SnZrSe2S2 in P2/m (m/n superlattice, m = 2, n = 2) was studied in PBE+D3(BJ), where its average bond length from S to its 3 closest atoms equals 2.590 Å and its average bond length from Se to its 3 closest atoms equals 2.721 Å. Sn2Ge2TeSSe2 in Pm (2 + 2 superlattice) was studied in rev-vdW-DF2, where its average bond length from S to its 3 closest atoms equals 2.595 Å and its average bond length from Te to its 3 closest atoms equals 2.875 Å. InGaSeS in P21 (2 + 2 superlattice) was studied in GGA-PBEsol, where its average bond length from S to its 3 closest atoms equals 2.476 Å and its average bond length from Se to its 3 closest atoms equals 2.583 Å. ordered Sn0.25Ge0.75Te0.25Se0.5S0.25 in Pm (m/n superlattice, m = 3, n = 3) was studied in rev-vdW-DF2, where its average bond length from S to its 3 closest atoms equals 2.570 Å and its average bond length from Te to its 3 closest atoms equals 2.808 Å.